First-principles data

| Compound | Symmetry | System | experimental value | Theory | Remark | Result |
|---|---|---|---|---|---|---|
| GeCSi₆ | Cm | - | - | LAK | doubtful: it includes the strain energy of another functional's geometry | formation energy 0.21 eV per atom |
| TaAlO₄ | P4̄m2 | - | - | r2SCAN | - | calculated band gap 3.50 eV |
| Ge₂Si | P3m1 | - | - | PET-MAD-S 1.6 (machine-learned potential) | - | volume 21.9 Å³ per atom |
| CuTe | P6₃/mmc | - | CuTe (orthorhombic, Pmmn): density = 7.09 g/cm³ (298 K) | r2SCAN | - | density 6.362 g/cm³; mean distance to the nearest neighbour 2.533 Å; lattice constant a 4.282 Å; lattice constant c 18.85 Å; mean distance from the Te site to its first shell of neighbours 2.589 Å |
| GeS | - | ultrathin sheet | - | HSE06@PBE | - | calculated band gap 2.46 eV |
| Te2MoO9 | P4/mmm | - | - | r2SCAN | - | density of states within about 0.4 eV of the Fermi level 0.152 states/eV per atom |
| ordered Hf₀.₅Zr₀.₅N | P4/mmm | - | - | PBE | - | density of states within about 0.2 eV of the Fermi level 0.320 states/eV per atom; mean Fermi velocity 9.806 10⁵ m/s; shear modulus (Hill average) 153.5 GPa; Young's modulus (Hill average) 384.4 GPa; elastic constant C11 454.0 GPa; elastic constant C12 204.7 GPa |
| ZnPbSSe | P3m1 | uniaxially strained by +1.5% along [0001] | - | LDA | without LO-TO splitting | highest zone-center phonon 297 cm⁻¹ |